Within PET-OMat-S (machine-learned potential), Ca₄Sc₂Mn₂O₁₁ (P4/mmm, tetragonal) (remark: not the ground state; without LO-TO splitting) is found to have a highest phonon wavenumber at q = 0 (without LO–TO splitting) of 879 cm-1.